- (101) surface of α-cristobalite SiO2 with a single-silanol density of 4.9 nm⁻², surface O atom (bonded to Si, and to Ta of the adsorbate; 0.3 Å below the adsorbate-free surface's top heavy atom) beside the adsorbed product of the step O-H* + TaCl5 → O-TaCl4* + HCl, coverage 0.61 per nm²: r2SCAN+rVV10 (remark: the product may have lower forms) bond length O-Si 1.64 Å, bond length O-Ta (to the adsorbate) 1.90 Å